crystal  system  method  remark  energy of mixing from BiSbSe2Te and BiSbS2Te as such sheets [meV/atom]
Bi₂Sb₂SeS₃Te₂  sheet  r2SCAN meta-GGA  doubtful: the cell and its end members may not have kept one structure  -5.429